{"formula": "VPdNi₂Ge₂", "sg": "No. 99", "xc": "SevenNet-0 (machine-learned potential)", "lowest zone-center optical phonon frequency (negative if imaginary) [1/cm]": 58.23}
{"formula": "VWCN", "sg": "No. 156", "case": "+1.6% uniaxial strain along [11-20], other dimensions held", "xc": "DFT-PBEsol", "remark": "doubtful", "ρ(300 K) [micro-ohm cm]": 23.4}
{"formula": "Sr2MgGa7", "sg": "C222", "xc": "DFT-PBEsol", "bulk modulus K [GPa]": 53}
{"formula": "K3Ag3AsP", "sg": "R3m", "xc": "r2SCAN+D4", "static k value": 11.9}